* (0001) face of β-Si3N4 bearing 6.0 NH2 and 6.0 NH per 100 Å², reaction N-H* + TiBr4 → N-TiBr3* + HBr (first ligand exchange), computational cell spanning 1.50 nm^2: r²SCAN+rVV10 Ti–N interatomic distance for the new bond in the product structure 1.80 angstrom